DFT results

MACE-MPA-0 (machine-learned potential) gives Ba<sub>3</sub>Sr<sub>2</sub>Nb<sub>4</sub>O<sub>15</sub> (P3m1) (remark: doubtful: the cell and its end members may not have kept one structure) a Ba<sub>5</sub>Nb<sub>4</sub>O<sub>15</sub>–Sr<sub>5</sub>Nb<sub>4</sub>O<sub>15</sub> mixing energy (P-3m1 endmembers as reference) of 10.66 meV per atom.